Computed values

compound & space group & case & functional & remark & result \\
\hline
tetragonal Cu7Ir & P4/mmm & - & r2SCAN meta-GGA & - & near-Fermi-level density of states (DOS, window half-width ≈ 0.4 eV) 0.531 states/eV per atom \\
monoclinic Pt2S2SeTe & Cm & neutral S on the Pt site (next to 3 S, 1 Se and 2 Te), periodic cell with 36 atoms & r2SCAN meta-GGA & - & near-Fermi-level density of states (DOS, window half-width ≈ 0.4 eV) 0.195 states/eV per atom \\
tetragonal MnSc2Si2Ti & P-4m2 & neutral H at an interstitial site, periodic cell with 24 atoms & DFT-LDA & - & near-Fermi-level density of states (DOS, window half-width ≈ 0.4 eV) 0.776 states/eV per atom; spin polarisation in the vicinity of the Fermi level -2.69 %; M_tot per cell 4.015 μ_B; largest atomic spin magnetic moment 1.885 μ_B \\
cubic InPdPtZr & F-43m & Sn substituting for In, substituted fraction x = 1/8 & GGA-PBEsol & - & near-Fermi-level density of states (DOS, window half-width ≈ 0.4 eV) 0.557 states/eV per atom \\
monoclinic InLaZn3 & C2/m & Cd substituting for Zn (4-fold site), substituted fraction x = 1/18 & r2SCAN meta-GGA & - & near-Fermi-level density of states (DOS, window half-width ≈ 0.4 eV) 0.428 states/eV per atom \\
Ti5Si3N & P63/mcm & - & r2SCAN meta-GGA & - & near-Fermi-level density of states (DOS, window half-width ≈ 0.4 eV) 0.503 states/eV per atom \\
MgLaSn2 & I-42m & - & r2SCAN meta-GGA & - & near-Fermi-level density of states (DOS, window half-width ≈ 0.4 eV) 0.277 states/eV per atom \\
copper aluminate spinel & - & Re substituting for Al, substituted fraction x = 1/8 & v2-sregTM & - & near-Fermi-level density of states (DOS, window half-width ≈ 0.4 eV) 0.434 states/eV per atom; spin polarisation in the vicinity of the Fermi level -31.39 %; M_tot per cell 1.917 μ_B; largest atomic spin magnetic moment 0.520 μ_B \\
tetragonal ordered ScSe0.8S0.2 & I4/m & neutral vacant Sc site (next to 2 S and 4 Se), periodic cell with 30 atoms & GGA-PBEsol & doubtful: the average over energy may be far from the value at the Fermi level itself, and can even change the other way & near-Fermi-level density of states (DOS, window half-width ≈ 0.4 eV) 0.514 states/eV per atom \\
tetragonal AgGaPt2 & P4/mmm & neutral Pt self-interstitial, periodic cell with 32 atoms & GGA-PBEsol & - & near-Fermi-level density of states (DOS, window half-width ≈ 0.4 eV) 0.286 states/eV per atom \\
trigonal Au3Bi3In4 & P3m1 & Cu substituting for Au (next to 3 Au and 4 In), substituted fraction x = 1/9 & r2SCAN+D3(BJ)-ATM & - & near-Fermi-level density of states (DOS, window half-width ≈ 0.4 eV) 0.393 states/eV per atom \\
orthorhombic Al4PdRu3 & Pmmm & neutral Pd on the Al site (next to 6 Al, 2 Pd and 6 Ru), periodic cell with 32 atoms & r2SCAN meta-GGA & - & near-Fermi-level density of states (DOS, window half-width ≈ 0.4 eV) 0.474 states/eV per atom \\
rhombohedral Cu2Rh2Zn3 & R-3m & Ru substituting for Rh, 12.5% Ru doping & r2SCAN meta-GGA & - & near-Fermi-level density of states (DOS, window half-width ≈ 0.4 eV) 0.513 states/eV per atom \\
tetragonal AuMoTi2 & P4/mmm & neutral vacant Au site, periodic cell with 32 atoms & r2SCAN+rVV10 & - & near-Fermi-level density of states (DOS, window half-width ≈ 0.4 eV) 0.818 states/eV per atom \\
cubic Ir4MgY & F-43m & - & GGA-PBEsol & - & near-Fermi-level density of states (DOS, window half-width ≈ 0.4 eV) 0.816 states/eV per atom; GH 70.28 GPa; E_Hill 190.2 GPa; elastic constant C11 270.1 GPa; elastic constant C12 188.4 GPa; elastic constant C44 101.1 GPa \\
hexagonal Ge3IrLa2 & P6/mmm & Hf substituting for La (next to 12 Ge), substituted fraction x = 1/8 & MVS & - & near-Fermi-level density of states (DOS, window half-width ≈ 0.4 eV) 0.377 states/eV per atom \\
orthorhombic Al3Ta5 & Cmmm & W substituting for Ta (site 1 of 3), substituted fraction x = 1/20 & HSE06 hybrid DFT & - & near-Fermi-level density of states (DOS, window half-width ≈ 0.4 eV) 0.419 states/eV per atom \\
Mg2AgPd3Zn2 & Fmmm & - & GGA-PBEsol & - & near-Fermi-level density of states (DOS, window half-width ≈ 0.4 eV) 0.327 states/eV per atom; highest phonon frequency at q = 0 for the cell used in the calculation 305.0 cm-1; formation energy referenced to the P4/mmm phases of MgAg2Zn and MgPd2Zn 18.55 meV atom⁻¹ \\
rhombohedral NOZr3 & R3c & - & GGA-PBEsol & - & near-Fermi-level density of states (DOS, window half-width ≈ 0.4 eV) 0.449 states/eV per atom; formation energy referenced to the R-3c phases of Zr3O2 and Zr3N2 -11.18 meV atom⁻¹ \\
orthorhombic CuMgSb & Pnma & Mn substituting for Cu, substituted fraction x = 1/8 & GGA-PBEsol & - & near-Fermi-level density of states (DOS, window half-width ≈ 0.4 eV) 0.251 states/eV per atom; spin polarisation in the vicinity of the Fermi level -36.21 %; M_tot per cell 3.555 μ_B; largest atomic spin magnetic moment 3.226 μ_B \\
cubic Pd3S4Y & Pm-3n & P substituting for S, substituted fraction x = 1/16 & r2SCAN+D3(BJ) & - & near-Fermi-level density of states (DOS, window half-width ≈ 0.4 eV) 0.259 states/eV per atom \\
TiIrSi & P31m & - & GGA-PBEsol & - & near-Fermi-level density of states (DOS, window half-width ≈ 0.4 eV) 0.660 states/eV per atom \\
cubic C4TaTi3 & Pm-3m & neutral vacant Ta site, periodic cell with 32 atoms & HSE06 hybrid DFT & - & near-Fermi-level density of states (DOS, window half-width ≈ 0.4 eV) 0.183 states/eV per atom \\
orthorhombic Al4PtRu3 & Pmmm & Si substituting for Al (next to 6 Al and 8 Ru), substituted fraction x = 1/16 & r2SCAN meta-GGA & - & near-Fermi-level density of states (DOS, window half-width ≈ 0.4 eV) 0.438 states/eV per atom \\